First-principles data

crystal & symmetry & system & method & result \\
\hline
Rb3TlCl4 & R-3m & - & r2SCAN+rVV10 & E$_{form}$ -2.01 eV per atom \\
K$_2$CaHg & Pbcm & - & r2SCAN+rVV10 & volume 50.7 Å3/atom \\
BaAgH$_3$ & Pm$\bar{3}$m & - & DFT (PBEsol) & electron-phonon-coupling-weighted log-average phonon energy 40.3 meV; defect-free London length λ$_L$ 103 nm; superconducting coherence length in the clean limit 181 nm; superconducting gap variation over the Fermi surface 75 %; λ⟨ω²⟩ 1454 meV² \\
KMgHg2P & P4/nmm & - & r2SCAN+rVV10 & crystal density 6.71 g/cm^3; energy above the convex hull of competing phases 49 meV atom⁻¹; cohesive energy (E$_{coh}$) 2.00 eV per atom; density of states at the Fermi energy 0.24 per eV per atom \\
hexagonal BaVSe$_3$ & - & - & r2SCAN meta-GGA & magnetic moment per atom 0.20 μ_B/atom \\
K2HgF2 & I4/mmm & - & r2SCAN+rVV10 & volume 22.6 Å3/atom \\
CaPbBr$_4$ & P2$_1$/c & - & r2SCAN meta-GGA & average electron effective mass 0.48 mₑ \\
NbSiAs & P4/nmm & pair: As Si & a learned potential, in random cells that it relaxed and DFT didn't & chemical ordering energy predicted by a machine learning interatomic potential 191 meV atom⁻¹ \\